At the DFT (PBEsol) level, Cd2Zn5HgS2Te6 (Amm2, #38) shows a ΔH_mix relative to CdHg3STe3 (Pmm2) and CdZn3STe3 (Pmm2) of 2.380 meV atom⁻¹.
According to LDA+U, the (001) surface of Al2V2O7 (C2/c) (14.5 Å film) (remark: doubtful: it includes the strain energy of another functional's geometry) has a surface formation energy of 1.2 J/m².
According to r2SCAN meta-GGA, a Ni-for-Cd substitution (Ni_{Cd}) in CdP2 (Pna21, #33) (sublattice concentration 1/8) has a unit-cell parameter a of 9.611 Å, a unit-cell edge length b of 5.385 Å, a unit-cell parameter c of 5.181 Å, a ⟨d⟩ from the doped site to its 4 NNs of 2.244 Å and a volume change per atom of -4.531 %.
According to SevenNet-0 (machine-learned potential), Nb2WSi2 (P4/mbm, #127) has an isotropic shear modulus μ (Hill approximation) of 45.90 GPa, a Young's modulus E in the Hill approximation of 127.2 GPa, an elastic tensor component C11 of 242.0 GPa, an elastic tensor component C12 of 154.0 GPa, an elastic tensor component C13 of 166.8 GPa and an elastic tensor component C33 of 206.1 GPa.
According to mBEEF, Mn5Si3-type Ti5Si3 has a D(E) averaged from about 0.4 eV below to about 0.4 eV above EF of 0.640 states/eV per atom.
According to r2SCAN meta-GGA, a Bi-for-Te substitution (Bi_{Te}) (site 1 of 3) in Cd4Hg4S5Te3 (Pm, #6) (sublattice concentration 1/6) has a unit-cell parameter a of 7.478 Å, a unit-cell edge length b of 4.323 Å, a unit-cell parameter c of 14.62 Å, a ⟨d⟩ from the doped site to its 4 NNs of 2.817 Å and a volume change per atom of -0.076 %.
According to r2SCAN meta-GGA, NbRh2Pd (P4/mmm, #123) has a unit-cell parameter a of 3.941 Å and a unit-cell parameter c of 3.796 Å.
At the HISS+SOC level, the (001) surface of NbWMo (C2/m) (9.0 Å film) shows a D(E) averaged from about 0.2 eV below to about 0.2 eV above EF of 0.487 states/eV per atom.
At the r²SCAN+rVV10 level, a 2D form of 1T-CoSe2 (thickness of 3 layers) shows a calculated bandgap energy of 0.0 eV. Measurements on bulk CoSe2 (phase not stated) find a band gap of 0 eV (a metal, no gap).
According to HSE06 hybrid DFT, La3Al2Sn2(100) surface (Immm, #71) (slab thickness = 4.4 Å) (remark: doubtful: it includes the strain energy of another functional's geometry) has a surface formation energy of 1.1 J/m².
According to MS-PBEl, AgHg2InS4(010) surface (Cm, #8) (slab thickness = 10.3 Å) (remark: doubtful: it includes the strain energy of another functional's geometry) has a surface formation energy of 0.1 J/m².
At the HISS level, Fr5HF4 (I4/m, #87) shows a calculated bandgap energy of 4.2 eV.